{"compound": "aqueous cleavage of the Si-P bond of SiH2(OH)-PH2 (a cluster model of phosphorus-doped silicon) by F⁻ with NH4⁺", "system": "with 3 extra water molecules treated explicitly, 1 mol L⁻¹ preassembled etchant, via an associative pathway", "method": "PBE0-D3(BJ)/SMD//B3LYP-D4", "remark": "this method missed its lab check", "ΔG of the reactant complex vs. separated reactants (25 °C) [kJ/mol]": 13.7, "free energy of the Si–F bond-forming transition state TS1 relative to the isolated reactants at 25 °C [kJ/mol]": 40.7, "Gibbs free energy of the first intermediate (adduct) relative to the separated reactants at 25 °C [kJ/mol]": 29.4, "Gibbs energy of the Si–P cleavage transition state (TS2) at 25 °C measured from the reactants at infinite separation [kJ/mol]": 45.3, "G(INT2) − G(separated reactants) at 25 °C (bond broken, new group on the center) [kJ/mol]": 26.8, "Gibbs free energy change from the separated reactants to the product complex at 25 °C [kJ/mol]": -38.0}
{"compound": "amorphous 1:1:4 indium-gallium-zinc oxide", "system": "H atom (neighbours Ga at 1.64 Å (which has 3 O), Zn at 1.83 Å (3 O); nearest O at 2.80 and 2.80 Å) at an O vacancy holding one H (charge +1; as H on metal; the missing O was bonded to 1 In, 1 Ga and 2 Zn; nearest metals Ga at 1.8 Å, Zn at 2.0 Å, In at 2.5 Å, Zn at 2.6 Å and Ga at 3.2 Å)", "method": "HSE06 on r²SCAN geometries", "remark": "such values missed their lab check, which had only other elements; a learned potential made the glass", "C_Q(²H) [MHz]": 0.062, "asymmetry parameter η of the electric field gradient tensor": 0.44}